At the r2SCAN+rVV10 level, ZnMn2S3 (Cm) shows a density of 3.81 g/cm³, an energy above competing phases of 70 meV/atom and a cohesive energy of 3.96 eV/atom.
According to r2SCAN, CsCl-type CsH (Pm-3m) has a net magnetic moment of 0.00 μB per atom.
According to PBE, B3OsTa3 (Cmcm, no. 63) has a density of 15.25 g/cm³, an energy above competing phases of 48 meV/atom, a cohesive energy of 8.02 eV/atom and a states at Fermi level of 0.36 per eV per atom.
According to HSE06, Bi2BrHoO4 (P4/mmm, no. 123) (remark: 4f levels left out) has a calculated band gap of 2.25 eV.
According to r2SCAN, FeNiSn (F-43m, no. 216) has a volume of 16.5 Å³ per atom.
At the r2SCAN level, silver chromium diselenide (P63mc, no. 186) shows a formation energy of -0.56 eV per atom.
According to r2SCAN, AsLu2O2 (Ibam, no. 72) has a formation energy of -2.92 eV per atom.
At the r2SCAN level, Cr2O6V (P42/mnm, no. 136) shows a largest atomic moment of 2.01 μB, a magnetisation of 0.68 T, a size of the spin polarisation at Fermi level of 100 % and a lead of parallel spins over the best other order of 76.2 meV per magnetic atom.